crystal, case, theory, remark, result, experimental value
Ti(C6H6)2 adspecies on the Al termination of Al3Ti(110), -, rev-vdW-DF2, this method missed its lab check on binding energies, "harmonic ΔG_ads at 200 °C, 10 Pa 0.52 eV; harmonic ΔG_ads at 300 °C, 10 Pa 0.78 eV; harmonic ΔG_ads at 400 °C, 10 Pa 1.03 eV", -
SiH_ads → H_ads + Si_ads on the (111) surface of molybdenum, -, harmonic transition-state theory on rev-vdW-DF2, this method missed its lab check on barriers, decadic logarithm of the forward rate coefficient in s⁻¹ at 200 °C 11.8; decadic logarithm of the forward rate coefficient in s⁻¹ at 300 °C 12.1; decadic logarithm of the forward rate coefficient in s⁻¹ at 400 °C 12.2; base-10 logarithm of the per-site reverse rate constant in s⁻¹ at 300 °C and unit coverages 8.0, -
Cl-adsorbed β-Si3N4(10-10) (3.0 atoms/nm² added to the pristine surface), 1.32 nm² cell, HSE06//r2SCAN+rVV10, "a rebuilt layer, which a real surface needn't reach", VBM of the upper half of the slab vs. vacuum -7.12 eV; conduction band edge of the slab's upper half on the absolute (vacuum) scale -2.86 eV, -
"*SiI3OH → *SiI2OH + *I on t-MoSi2(112) (tetragonal phase, Si-terminated)", -, harmonic transition-state theory on RPBE//rev-vdW-DF2, -, base-10 logarithm of the per-site reverse rate constant in s⁻¹ at 300 °C and unit coverages -0.8; log10 of the probability of reaction per surface impingement from the gas at 300 °C -9.0, -
Ta-doped rutile TiO2 (4 Ta on Ti sites and 1 Ti vacancy per 12 formula units), "lowest arrangement found, stress-free, space group Pm, the ideal rutile cell's axes a ≤ b", r2SCAN+rVV10, not checked against measurements; the rutile cell can't hold a distortion that may lower it, a-axis length 4.652 angstrom; b-axis length 4.652 angstrom; c-axis length 2.999 angstrom; volume per formula unit 32.45 Å3; greatest deviation of any interaxial angle from 90° 0.1 degrees, -
GaP, -, PBEsol, -, cell length a 5.474 angstrom, "a = 5.451 Å (cubic, 300 K)"
"formation of [WO2Cl(OH)(H2O)2] and H2O from [WO2(OH)2(H2O)2], Cl⁻ and H⁺ in aqueous solution", -, ωB97M-V/SMD//B3LYP-D4 with 12 explicit outer waters plus a DLPNO-CCSD(T) correction found without them, "not checked against measurements, and ωB97M-V/SMD's mean absolute error on binding constants is 1.8 log units", log_10 K (25 °C) -0.2, -
F adlayer on the Rh(211) surface, 1.07 nm² cell, r2SCAN+rVV10//rev-vdW-DF2, lies above a mixture of thinner and denser layers in rev-vdW-DF2; the slab's lower magnetic state isn't used, "mean formation energy per adsorbate at 11.2 per nm², against F2(g) -2.78 eV", -